Computed values

Calculations on a vacuum-separated ZrO2 (001) slab containing 3 cation planes and constructed from the non-centrosymmetric orthorhombic structure (space group Pca2_1) (polar c axis, 1 O²⁻ moved from the negative face to the positive face per 1×2 surface supercell of 53 Å²) with LDA on r²SCAN+rVV10 geometries (remark: not checked against measurements) yield an energy of the crystal that it was cut from relative to the bulk monoclinic (P21/c) phase of 40.1 meV per cation.